[r²SCAN] In2GeSe (110) (I-42d, No. 122): non-dissociative CH4 adsorption energy with the r2SCAN functional = -0.10 eV